Simulation summary

Li2AlGaC2 in P-4m2 / PET-OMAD-S (machine-learned potential) / cell volume per atom 9.9 Å³ per atom
aluminum arsenide (AlAs), (110)-oriented surface, 4.1-Å-thick slab / HSEsol / E_vac − E_VBM 6.16 eV [lab value: AlAs (F-43m): ionisation energy = 6 eV]
antiperovskite Ca₃SnO in No. 221 / MACE-MPA-0 (machine-learned potential) / VRH shear modulus G 44.41 GPa / Hill Young's modulus E_H 107.2 GPa / C11 105.8 GPa / C12 38.39 GPa / C44 53.42 GPa / polycrystalline Poisson's ratio ν (Hill average) 0.206
orthorhombic TiPtSiGe(100) surface in No. 31, 5.5-Å-thick slab / DFT (LDA) / work function φ 4.62 eV
trigonal In₂NP(11-20) surface in No. 156, 9.7-Å-thick slab / SCAN / electron affinity 4.83 eV
rhombohedral HfNb₃C₄ in No. 166, chromium dopant on a niobium site (site 2 of 2), on 1 of 12 sublattice sites / DFT (PBEsol) / substitution energy 2.17 eV
hexagonal AuCuAl₂O₄ in No. 187, neutral oxygen-site vacancy (next to 3 Al and 1 Cu), 32-atom supercell, referenced to the pure elements / r2SCAN+rVV10 / formation energy E_f 6.18 eV
rhombohedral AgCu₃O₂ in No. 166, neutral hydrogen at an interstitial site, 24-atom supercell, referenced to the pure elements / DFT (PBEsol) / formation energy E_f 0.55 eV
tetragonal CoPtPdNi in No. 99 / DFT (PBEsol) (remark: without LO-TO splitting) / top zone-centre optical mode 254 cm^-1
orthorhombic MgHf₂O₅(001) surface in No. 63, 10.4-Å-thick slab / HSE06@PBE / electron affinity 1.50 eV
monoclinic ordered TaAs₁.₅P₀.₅(010) surface in No. 8, 8.3-Å-thick slab / DFT (PBEsol) / mean nearest-neighbor separation 2.521 angstrom / vertical distance between the film's topmost and bottommost nuclei 6.927 angstrom / shortest interatomic distance 2.410 angstrom
cubic ordered Sn₀.₂₅Ge₀.₇₅Se in No. 221 / r2SCAN+rVV10 (remark: doubtful: the cell and its end members may not have kept one structure) / SnSe–GeSe mixing energy (Fm-3m endmembers as reference) 26.64 meV/atom
rhombohedral BeGeAs₂(11-20) surface in No. 160, 5.8-Å-thick slab / DFT (PBE) / specific surface energy 0.73 J/m^2
orthorhombic RbNaLi₂O₂(100) surface in No. 31, 3.4-Å-thick slab / DFT (PBEsol) / mean nearest-neighbor separation 2.014 angstrom / vertical distance between the film's topmost and bottommost nuclei 2.384 angstrom / shortest interatomic distance 1.790 angstrom
PbSnZnSe3 in P3m1, neutral Zn vacancy, 24-atom cell, from the pure elements / RPBE (remark: doubtful: it includes the strain energy of another functional's geometry) / formation energy E_f 0.51 eV
orthorhombic Ti₂NbAl₅ in No. 25, neutral titanium-site vacancy (next to 10 Al and 2 Ti), 32-atom host supercell / DFT (PBEsol) / average outward breathing displacement of the defect's nearest neighbours -0.021 angstrom / largest atomic shift in the host crystal 0.095 angstrom